Calculated properties

HfNbN2 (space group Pmm2)
functional: PBEsol+DMFT
largest lasting moment of a d shell in the paramagnet: 0.127 μB
largest instantaneous moment of a d shell: 1.579 μB
mass enhancement of the quasiparticles: 1.078

monoclinic In3GaP3As (space group Cm, #8), (001)-plane biaxial strain: +2.4%
functional: HSE06 hybrid DFT
calculated band gap: 0.86 eV

hexagonal BeZn2SeTe2 (space group P63mc, #186), in the BeZn2STe2 lattice
functional: MACE-MPA-0 (machine-learned potential)
lowest optical phonon at the zone centre (negative if imaginary): 23.32 cm⁻¹

orthorhombic BaAs2InS4 (space group I222, #23)
functional: HSE06 hybrid DFT
volume: 24.4 Å³ per atom

SnGe (space group P3m1)
functional: DFT (PBEsol)
remark: without LO-TO splitting
highest zone-center phonon frequency: 248 cm⁻¹

orthorhombic HfZrC (space group Pmn21, #31)
functional: r2SCAN meta-GGA
density of states within about 0.2 eV of the Fermi level: 0.584 states/eV per atom
Drude plasma energy (mean over directions): 3.976 eV
resistivity times mean free path, ρλ (mean over directions): 13.77 10⁻¹⁶ Ω m²

Sc2NbPt6Ni3 (space group C2/m)
functional: SevenNet-l3i5 (machine-learned potential)
shear modulus (Hill average): 62.49 GPa
Young's modulus (Hill average): 169.5 GPa
highest zone-centre vibration of the computed cell: 254.4 cm⁻¹
energy of mixing from ScPt2Ni and NbPt2Ni in the P4/mmm structure: -32.07 meV/atom
Poisson's ratio (Hill average): 0.356
longitudinal speed of sound in a polycrystal: 4.465 km/s

GdOCl (space group P4/nmm)
functional: DFT (PBEsol)
volume: 17.3 Å³ per atom

orthorhombic Sc3NiCu2 (space group Cmmm, #65)
functional: DFT (PBEsol)
remark: without LO-TO splitting
highest zone-center phonon frequency: 241 cm⁻¹

rhombohedral BaPbTe2 (space group R-3m, #166)
functional: DFT-LDA
bulk modulus: 41 GPa

In5AsSb4 (space group I-4)
functional: optPBE-vdW
remark: without LO-TO splitting
highest zone-center phonon frequency: 189 cm⁻¹

tetragonal Rb5BrI4 (space group I4/mmm, #139)
functional: DFT (PBEsol)
mean electron effective mass: 0.34 electron masses

cubic BaSrMgMoO6 (space group F-43m, #216), at 10 GPa
functional: r2SCAN+SOC
volume: 12.0 Å³ per atom

cubic Mg3SnO (space group Pm-3m, #221)
functional: DFT (PBEsol)
remark: without LO-TO splitting
highest zone-center phonon frequency: 326 cm⁻¹

Ag3As11 (space group Cm)
functional: HSEsol
calculated band gap: 0.79 eV

trigonal MgCd3S3Se (space group P3m1, #156), at 1 GPa
functional: CHGNet 0.3.0 (machine-learned potential)
volume: 25.9 Å³ per atom

Ag2B2TeS2Se (space group C2), +1.2% biaxial strain in the (001) plane
functional: r2SCAN meta-GGA
calculated band gap: 1.53 eV

tetragonal YIn4N5 (space group I-4m2, #119)
functional: r2SCAN meta-GGA
density: 6.370 g/cm³
mean distance to the nearest neighbour: 2.181 Å
lattice constant a: 3.587 Å
lattice constant c: 25.04 Å
mean distance from the Y site to its 4 nearest neighbours: 2.239 Å

monoclinic Cu3BiSe4 (space group C2/m, #12)
functional: r2SCAN meta-GGA
formation energy: -0.16 eV per atom

NaIr3B (space group P6/mmm)
functional: DFT (PBEsol)
density of states within about 0.2 eV of the Fermi level: 0.872 states/eV per atom

ZrIn2Zn (space group I4/mmm)
functional: HSE06 hybrid DFT
volume: 20.7 Å³ per atom

trigonal BaLa3Al8 (space group P3m1, #156)
functional: DFT-LDA
density of states within about 0.4 eV of the Fermi level: 0.628 states/eV per atom

monoclinic HgTl2PbBr4 (space group C2/m, #12), (010)-plane biaxial strain: -0.75%
functional: SCAN0
calculated band gap: 3.35 eV

tetragonal MgHf3ZrZn (space group I4/mmm, #139)
functional: PET-OMat-S (machine-learned potential)
transverse speed of sound in a polycrystal: 1.860 km/s
elastic Debye temperature: 222.4 K